Simulation summary

When BaPtAl2 in R-3m is calculated with DFT (PBEsol), the lowest zone-center optical phonon frequency (negative if imaginary) is 66.01 cm^-1, the ρab (phonon-limited, 300 K) is 29.50 μΩ-cm, the ρc (phonon-limited, 300 K) is 147.6 μΩ-cm, the λep is 0.842 and the conduction-electron mean free path at room temperature is 3.545 nm. We ran DFT (PBEsol) on ordered Hf0.5Ti1.5Ga in P-3m1, #164 and found that its lowest zone-center optical phonon frequency (negative if imaginary) is 110.5 cm^-1. We ran MACE-MPA-0 (machine-learned potential) on Sr2SiO4 in P21/m and found that its lowest zone-center optical phonon frequency (negative if imaginary) is -45.51 cm^-1. When Cr3Si-type PtV3 (uniaxial [110] strain of +1.5%, laterally clamped) is calculated with DFT (PBEsol), the lowest zone-center optical phonon frequency (negative if imaginary) is 87.23 cm^-1. We ran DFT (PBEsol) on CoMgGe in P4/nmm, #129 (ε_biax = -0.75% in the (001) plane) and found that its lowest zone-center optical phonon frequency (negative if imaginary) is 142.7 cm^-1. We ran DFT (PBEsol) on PbNa2K2O4 in C2/m, #12 and found that its lowest zone-center optical phonon frequency (negative if imaginary) is 93.07 cm^-1. We ran PET-MAD-S 1.6+D3(BJ) (machine-learned potential) on 2H-WS2 ([0001], [1-100] shear strain component = +2.25%) and found that its lowest zone-center optical phonon frequency (negative if imaginary) is 17.16 cm^-1. When Sr4PBiO in I4mm is calculated with DFT (r2SCAN), the lowest zone-center optical phonon frequency (negative if imaginary) is 57.85 cm^-1. When Sr4NBiO in I4mm is calculated with DFT (PBEsol), the lowest zone-center optical phonon frequency (negative if imaginary) is -125.2 cm^-1. We ran DFT (r2SCAN) on Ga3ZrHf2 in Cmmm, #65 (ε_biax = +2.25% in the (001) plane) and found that its lowest zone-center optical phonon frequency (negative if imaginary) is 100.5 cm^-1. We ran DFT (r2SCAN) on Al5InP4Sb2 in P3m1, #156 and found that its lowest zone-center optical phonon frequency (negative if imaginary) is 31.55 cm^-1. We ran DFT (LDA) on CaGeF6 in Fm-3m, #225 and found that its lowest zone-center optical phonon frequency (negative if imaginary) is -46.19 cm^-1. We ran r2SCAN+D3(BJ) on VTe2 in P-3m1 (+3.6% shear strain between [1-100] and [0001]) (remark: doubtful: the cells may be in different spin or electronic states, so their differences needn't come from the stated change) and found that its lowest zone-center optical phonon frequency (negative if imaginary) is 102.0 cm^-1. We ran DFT (r2SCAN) on ordered In0.5Al1.5NP in P3m1, #156 and found that its lowest zone-center optical phonon frequency (negative if imaginary) is 55.60 cm^-1. We ran PET-OMat-S (machine-learned potential) on In2Ga4P3Sb3 in P3m1 and found that its lowest zone-center optical phonon frequency (negative if imaginary) is 27.23 cm^-1, its average κL at room temperature is 4.770 W/m·K, its κL (⊥ c, 300 K) is 5.549 W/m·K, its lattice thermal conductivity parallel to c (300 K) is 3.214 W/m·K and its Tr(κL)/3 at room temperature with zero isotopic mass variance is 4.811 W/m·K. When P in R-3m (at 6 GPa) is calculated with rVV10, the lowest zone-center optical phonon frequency (negative if imaginary) is 59.08 cm^-1.